Simulation summary

| Formula | Space group | System | Functional | Remark | Result |
|---|---|---|---|---|---|
| monoclinic HfO2 | P21/c | vacancy-vacancy pair (V_Hf–V_O), O site in a shell of 3 Hf, mean radius 2.08 Å, charge states 0 and -1 with net moments of 0 μB and 1 μB respectively, the 0 state being metastable | r2SCAN | one charge is never the lowest (negative U); the carrier changes its orbital on the way; one vibration describes it poorly; the host also self-traps holes; from an extrapolated curve; such barriers missed their lab check, and real ones can be far lower | classical barrier for hole capture at charge state -1 (configuration-coordinate diagram) 0.74 eV; E_b (Marcus), hole capture, q = -1 0.47 eV |
| alpha-Al2O3 | - | tungsten at an interstitial site (W_i), net spin moment: 0 μB for charge +6, 1 μB for charge +5, metastable defect configuration for charge +5 | HSE06 | the same atoms are lower as another defect; one charge is never the lowest (negative U); an unsure charge correction; such barriers missed their lab check, and real ones can be far lower | classical barrier for hole capture at charge state +5 (configuration-coordinate diagram) 0.19 eV; E_b (Marcus), hole capture, q = +5 0.19 eV |
| AlN | - | phosphorus incorporated on the nitrogen sublattice (P_N), net spin moment: 0 μB for charge +2, 1 μB for charge +1, metastable defect configuration for charge +2 | r2SCAN | one charge would lose its carrier to a band; one vibration describes it poorly; such barriers missed their lab check, and real ones can be far lower | ΔE_b for electron capture, q = +2 (classical, from potential energy curves along the configuration coordinate) 1.81 eV; classical barrier for hole capture at charge state +1 (configuration-coordinate diagram) 0.66 eV |
| alpha-quartz SiO2 | P3221 | fluorine-tin pair (F_O–Sn_Si), net spin moment: 0 μB for charge +1, 1 μB for charge 0, metastable defect configuration for charge +1 | HSE06 | it has rearranged away from the named sites; such barriers missed their lab check, and real ones can be far lower | ΔE_b for electron capture, q = +1 (classical, from potential energy curves along the configuration coordinate) 1.59 eV; electron capture barrier from Marcus theory (initial charge state +1) 0.57 eV; classical barrier for hole capture at charge state 0 (configuration-coordinate diagram) 1.15 eV; E_b (Marcus), hole capture, q = 0 0.45 eV |
| Si | - | zinc-carbon pair (Zn_Si–C_i), net spin moment: 0 μB for charge 0, 1 μB for charge -1, metastable defect configuration for charge 0 | DD-r2SCAN | the same atoms are lower as another defect; from an extrapolated curve; such barriers missed their lab check, and real ones can be far lower | classical barrier for hole capture at charge state -1 (configuration-coordinate diagram) 1.51 eV |
| HfZrO4 | Pc | iron incorporated on the hafnium sublattice (Fe_Hf), spin magnetic moments of 5 and 4 μB in charge states -1 and -2, respectively | HSE06 | from an extrapolated curve; such barriers missed their lab check, and real ones can be far lower | ΔE_b for electron capture, q = -1 (classical, from potential energy curves along the configuration coordinate) 0.45 eV |
| 4H-SiC | P63mc | magnesium-vacancy pair (Mg_Si–V_Si), hk configuration on Si sites, total magnetic moment 2 μ_B for q = -2 and 3 μ_B for q = -3 | HISS | the same atoms are lower as another defect; the spin is unsure; may be a broken-symmetry spin state; the pair isn't bound at some charges; such barriers missed their lab check, and real ones can be far lower | ΔE_b for electron capture, q = -2 (classical, from potential energy curves along the configuration coordinate) 0.76 eV; electron capture barrier from Marcus theory (initial charge state -2) 0.55 eV |
| anatase (TiO2) | - | scandium incorporated on the titanium sublattice (Sc_Ti), spin magnetic moments of 0 and 1 μB in charge states +1 and 0, respectively | r2SCAN | the same atoms are lower as another defect; the spin is unsure; may be a broken-symmetry spin state; the carrier changes its orbital on the way; the host also self-traps holes; from an extrapolated curve; such barriers missed their lab check, and real ones can be far lower | classical barrier for hole capture at charge state 0 (configuration-coordinate diagram) 0.19 eV; E_b (Marcus), hole capture, q = 0 0.20 eV |